{"compound": "NiPd", "space_group": "P4mm", "method": "DFT-PBE", "remark": "doubtful: it includes the strain energy of another functional's geometry", "energy per atom referenced to the P4/mmm-ordered phase with 22% unlike pairs [meV per atom]": 1.486}